When Ru₃Al₂Si₃ (P1̄, No. 2) is calculated with r2SCAN, the average Bader volume of Ru is 20.4 Å^3, the average Bader volume of Al is 6.2 Å^3 and the average Bader volume of Si is 12.5 Å^3.
We ran r2SCAN on Co6RhPt (P-6m2) and found that its average Bader volume of Co is 10.3 Å^3, its average Bader volume of Rh is 15.3 Å^3 and its average Bader volume of Pt is 17.3 Å^3.